Simulation summary

Br6Li2Se in P-31m was studied in G₀W₀@r2SCAN, where its minimum direct gap from r²SCAN-based G₀W₀ equals 3.74 eV and its direct QP gap minus fundamental QP gap (G_0W_0 from r2SCAN) equals 0.05 eV.

Experiment gives YVO4 (I41/amd) a band gap of 3.7 eV (host lattice of activated phosphor). zircon-type yttrium orthovanadate was studied in r2SCAN+D3, where its theoretical band-gap energy equals 3.35 eV.